compound, space group, functional, largest principal plasma frequency [eV], "plasma frequency anisotropy (ω_p,max − ω_p,min) [eV]"
LiPdPt2B, #189, r2SCAN+rVV10, 7.13, 3.51
HfTaTl5Te, #129, r2SCAN+rVV10, 5.25, 3.13
Li2SrNi2N2, #65, r2SCAN+rVV10, 7.80, 6.36
LaCuP2, #129, r2SCAN+rVV10, 6.09, 5.11